Relaxed structures from a DFT study of Cd on Ga's site next to Cd on Ga's site in GaN (P63mc)

They can include metastable forms, forms that only their symmetry keeps from distorting, and reference structures, such as a clean host or a free molecule. Many lattices were held, and may come from another functional. Learned potentials proposed many of the starting structures, and made any amorphous part.

A supercell with the defect (2 Cd, 76 Ga and 78 N atoms, charge +1, net moment 1 μB), relaxed in HSE06:
156
Lattice="11.1438 -2.7574 5.1846 -1.592 -8.2721 10.3692 6.3679 -5.5148 -10.3692" pbc="T T T"
N 7.958 -6.433 -8.423
Ga 6.367 -7.347 -7.791
N 12.735 -7.358 -5.824
N 6.367 -7.324 -5.847
N 9.556 -7.339 -5.843
N 4.769 -4.582 -5.833
Ga 6.336 -9.157 -5.222
Ga 4.769 -6.414 -5.202
Ga 7.965 -6.428 -5.2
Ga 11.148 -6.438 -5.185
N 9.754 -9.073 -3.311
N 6.189 -9.047 -3.304
N 4.724 -6.372 -3.262
N 7.972 -6.418 -3.252
N 12.75 -9.187 -3.239
N 15.917 -9.189 -3.241
N 11.158 -6.421 -3.23
N 3.164 -3.661 -3.234
N 6.369 -3.688 -3.223
Ga 4.715 -10.1 -2.672
Cd 7.887 -10.114 -2.611
Ga 11.198 -10.143 -2.573
Ga 14.34 -10.116 -2.598
Ga 12.74 -7.351 -2.589
Ga 15.911 -7.355 -2.594
Ga 6.324 -7.251 -2.641
Ga 9.554 -7.291 -2.572
Ga 4.753 -4.562 -2.59
Ga 7.963 -4.585 -2.589
N 4.578 -10.222 -0.725
N 14.333 -10.107 -0.652
N 6.352 -7.137 -0.733
N 6.372 -12.872 -0.635
N 11.18 -10.12 -0.632
N 9.55 -7.355 -0.627
N 12.734 -7.35 -0.639
N 3.182 -7.343 -0.643
N 7.979 -4.567 -0.639
N 11.145 -4.593 -0.636
N 4.752 -4.546 -0.638
N 3.179 -1.828 -0.636
N 8.163 -10.246 -0.476
Ga 4.77 -12.004 0.016
Ga 11.149 -11.962 0.01
Ga 14.316 -11.942 -0.02
Ga 12.762 -9.182 0.008
Cd 6.368 -9.12 -0.002
Ga 4.757 -6.377 -0.012
Ga 7.967 -6.395 -0.001
Ga 11.15 -6.424 0.007
Ga 14.324 -6.424 0.001
Ga 3.166 -3.658 0.004
Ga 6.372 -3.676 -0.006
Ga 1.585 -0.93 -0.003
Ga 7.992 -12.06 0.067
Ga 9.648 -9.169 0.07
N 14.272 -11.93 1.931
N 4.781 -6.438 1.943
N 6.37 -3.682 1.949
N 9.56 -14.718 1.954
N 4.774 -11.958 1.956
N 7.963 -11.986 2.001
N 11.129 -11.949 1.961
N 3.186 -9.196 1.954
N 9.57 -9.188 2.002
N 12.727 -9.184 1.956
N 1.599 -6.433 1.959
N 7.957 -6.439 1.953
N 11.132 -6.439 1.956
N 3.179 -3.677 1.961
N 9.55 -3.676 1.955
N 6.378 -9.222 2.14
Ga 6.359 -12.88 2.613
Ga 9.561 -12.891 2.614
Ga 12.714 -12.872 2.587
Ga 4.754 -10.135 2.631
Ga 7.992 -10.145 2.631
Ga 11.159 -10.116 2.615
Ga 14.321 -10.095 2.582
Ga 3.193 -7.354 2.588
Ga 6.367 -7.337 2.617
Ga 9.548 -7.347 2.612
Ga 12.728 -7.347 2.594
Ga 1.589 -4.596 2.597
Ga 4.779 -4.599 2.576
Ga 7.959 -4.597 2.587
Ga 11.133 -4.606 2.593
Ga 3.184 -1.834 2.576
Ga 6.372 -1.849 2.59
N 14.315 -15.64 4.539
N 12.712 -12.874 4.542
N 1.59 -10.104 4.547
N 3.199 -7.363 4.533
N 12.729 -7.348 4.548
N 4.785 -4.605 4.529
N 7.956 -4.602 4.541
N 11.138 -4.6 4.547
N 6.365 -12.862 4.555
N 9.554 -12.875 4.56
N 4.767 -10.122 4.572
N 7.976 -10.122 4.577
N 11.151 -10.112 4.562
N 6.368 -7.351 4.564
N 9.548 -7.351 4.559
N 1.585 -4.593 4.57
Ga 3.201 -3.665 5.116
Ga 12.73 -14.71 5.184
Ga 4.769 -11.956 5.199
Ga 7.96 -11.956 5.199
Ga 11.13 -11.945 5.195
Ga 14.269 -11.921 5.199
Ga 3.182 -9.196 5.196
Ga 6.371 -9.201 5.181
Ga 9.558 -9.19 5.194
Ga 12.735 -9.179 5.19
Ga 1.598 -6.465 5.164
Ga 4.772 -6.438 5.187
Ga 7.959 -6.435 5.191
Ga 11.14 -6.435 5.19
Ga 6.369 -3.681 5.174
Ga 9.545 -3.692 5.179
N 12.734 -14.704 7.135
N 7.965 -11.948 7.147
N 11.148 -11.947 7.141
N 3.2 -9.231 7.143
N 6.373 -9.198 7.137
N 9.557 -9.191 7.141
N 1.615 -6.62 7.082
N 4.777 -6.444 7.143
N 7.958 -6.435 7.14
N 11.143 -6.433 7.144
Ga 9.557 -12.851 7.785
Ga 12.732 -12.868 7.784
Ga 1.586 -10.107 7.777
Ga 4.791 -10.127 7.777
Ga 7.965 -10.108 7.775
Ga 11.147 -10.109 7.771
Ga -0.007 -7.383 7.773
Ga 3.203 -7.404 7.782
Ga 6.372 -7.367 7.774
Ga 9.549 -7.355 7.768
N 4.792 -10.117 9.73
N 7.967 -10.103 9.729
N 11.141 -10.115 9.716
N 3.211 -7.393 9.735
N 6.365 -7.357 9.726
N 9.539 -7.352 9.715
Ga 9.56 -9.19 10.35
Ga 7.971 -11.933 10.371
Ga 11.144 -11.947 10.372
Ga 3.2 -9.224 10.371
Ga 6.374 -9.193 10.367
N 11.126 -11.97 12.323
N 6.368 -9.193 12.323
N 9.557 -9.194 12.308
Ga 7.959 -10.111 12.952
